DFT-r2SCAN gives As6 Co1 La3 Pd5 Sr3 (P31m, trigonal) a bulk modulus of 80 GPa. DFT-r2SCAN gives K1 N12 Sr5 Ta1 Ti4 V1 (P4mm, tetragonal) a crystal density of 5.05 g cm⁻³, a signed distance to the hull of all other phases (positive above) of 39 meV atom⁻¹, a cohesive energy Ec of 5.56 eV per atom and a DOS at the Fermi level of 0.08 per eV per atom. DFT-r2SCAN predicts that the (001) surface of Bi2 Cd5 O8 (I4/mmm, tetragonal) has a surface energy γ of 0.38 J m-2. DFT-HSE06 predicts that Be1 O6 V2 (C2, monoclinic) has a magnetic moment of 0.00 Bohr magnetons per atom. DFT-r2SCAN gives K2PtAs2 (Cmcm) a bulk modulus of 23 GPa. r2SCAN+U predicts that As2 Ca5 F10 Mn2 Sr1 (R-3m, rhombohedral) has a largest site-resolved magnetic moment of 3.92 μB, a net magnetization of 0.00 T and a magnetic energy difference ΔE = E_other − EFM (lowest-energy other order) of -127 meV per magnetic atom. r2SCAN+rVV10 predicts that LaOsP (P4/nmm) has a computed Eg of 0.00 eV. As measured, Ag2 S1 (α) has a formation enthalpy of -32.6 kJ/mol (298.15 K). r2SCAN+rVV10 gives Ag2 S1 (Cmcm, orthorhombic) a formation enthalpy of -0.11 eV per atom. DFT-r2SCAN predicts that Au2 O3 Zn2 (R-3m, rhombohedral) has a volume of 11.8 Å³ per atom. r2SCAN+U predicts that Cu1 Fe1 O5 Rh2 (P63/mmc, hexagonal) (remark: the magnetic order is undecided) has a largest site-resolved magnetic moment of 3.67 μB and a net magnetization of 0.00 T. DFT-r2SCAN predicts that Li1 S3 Zr2 (C2/m, monoclinic) (nonmagnetic calculation) has a computed Eg of 0.00 eV. r2SCAN+rVV10 predicts that Sb5 Sn3 Ti1 (Pmmm, orthorhombic) has a crystal density of 6.91 g cm⁻³, a signed distance to the hull of all other phases (positive above) of 76 meV atom⁻¹, a cohesive energy Ec of 3.34 eV per atom and a DOS at the Fermi level of 0.48 per eV per atom.